Calculated properties

O vacancy holding one H in amorphous In-Ga oxide (In:Ga = 1:5), site-averaged value / DD-PBE0 + transition-state theory with r2SCAN prefactors (remark: a learned potential made the glass; not checked against measurements) / log10 of the lowest-barrier hop's rate per second (charge +1, from H on metal to a hydroxyl, at 100 °C) -4.5 / log10 of the lowest-barrier hop's rate per second (charge +1, from H on metal to a hydroxyl, at 250 °C) 0.6 / log10 of the lowest-barrier hop's rate per second (charge +1, from H on metal to a hydroxyl, at 400 °C) 3.4
two H on one O site, (2H)_O, in amorphous InGaZnO₄ with a low density of 5.53 g/cm³, site-averaged value / HISS + transition-state theory with r2SCAN prefactors (remark: a learned potential made the glass; not checked against measurements) / log10 of the lowest-barrier hop's rate per second (charge 0, from two H on metals to H2, at 100 °C) -8.8 / log10 of the lowest-barrier hop's rate per second (charge 0, from two H on metals to H2, at 250 °C) -2.5 / log10 of the lowest-barrier hop's rate per second (charge 0, from two H on metals to H2, at 400 °C) 1.1
an O vacancy holding two H in amorphous In-Ga-Zn oxide (In:Ga:Zn = 1:4:1), mean over sites / HSE06 (relaxed in HSE06) + transition-state theory with r2SCAN prefactors (remark: a learned potential made the glass; not checked against measurements) / log10 of the lowest-barrier hop's rate per second (charge 0, from two H on metals to H2, at 100 °C) -5.6 / log10 of the lowest-barrier hop's rate per second (charge 0, from two H on metals to H2, at 250 °C) -0.2 / log10 of the lowest-barrier hop's rate per second (charge 0, from two H on metals to H2, at 400 °C) 2.9
interstitial H in amorphous In-Ga-Zn oxide (In:Ga:Zn = 3:1:2), mean over sites / DD-PBE0 + transition-state theory with r2SCAN prefactors (remark: a learned potential made the glass; not checked against measurements) / log10 of the lowest-barrier hop's rate per second (charge +1, the proton moves to another O, at 100 °C) 4.3 / log10 of the lowest-barrier hop's rate per second (charge +1, the proton moves to another O, at 250 °C) 6.7 / log10 of the lowest-barrier hop's rate per second (charge +1, the proton moves to another O, at 400 °C) 8.1
(H₂)_i in amorphous In–Ga–Zn–O (In:Ga:Zn = 5:1:3), mean of void-adjacent sites / HSE06 + transition-state theory with r2SCAN prefactors (remark: a learned potential made the glass; not checked against measurements) / log10 of the lowest-barrier hop's rate per second (charge 0, H2 moves to another place, at 100 °C) -4.1 / log10 of the lowest-barrier hop's rate per second (charge 0, H2 moves to another place, at 250 °C) 0.7 / log10 of the lowest-barrier hop's rate per second (charge 0, H2 moves to another place, at 400 °C) 3.3
interstitial molecular H₂ in amorphous indium zinc oxide (In:Zn = 1:3), mean of void-adjacent sites / HSE06 + transition-state theory with r2SCAN prefactors (remark: a learned potential made the glass; not checked against measurements) / log10 of the lowest-barrier hop's rate per second (charge 0, H2 moves to another place, at 100 °C) 0.6 / log10 of the lowest-barrier hop's rate per second (charge 0, H2 moves to another place, at 250 °C) 4.1 / log10 of the lowest-barrier hop's rate per second (charge 0, H2 moves to another place, at 400 °C) 6.0
H interstitial in amorphous In-Ga-Zn-O (In:Ga:Zn = 2:2:1), site-averaged value / HSE06 (relaxed in HSE06) + transition-state theory with r2SCAN prefactors (remark: a learned potential made the glass; not checked against measurements; only 11 of 32 sites gave a value; in r2SCAN it would probably ionise first at some sites; a larger cell would probably lower r2SCAN's barrier at most sites) / log10 of the lowest-barrier hop's rate per second (charge -1, from H on metal to a hydroxyl, at 100 °C) -1.7 / log10 of the lowest-barrier hop's rate per second (charge -1, from H on metal to a hydroxyl, at 250 °C) 2.6 / log10 of the lowest-barrier hop's rate per second (charge -1, from H on metal to a hydroxyl, at 400 °C) 5.0
V_O in amorphous In-Ga-Zn-O (In:Ga:Zn = 4:2:3 at. ratio), site-averaged value / HISS + transition-state theory with r2SCAN prefactors (remark: a learned potential made the glass; not checked against measurements) / log10 of the lowest-barrier hop's rate per second (charge +2, the vacancy moves, at 100 °C) 4.7 / log10 of the lowest-barrier hop's rate per second (charge +2, the vacancy moves, at 250 °C) 7.1 / log10 of the lowest-barrier hop's rate per second (charge +2, the vacancy moves, at 400 °C) 8.5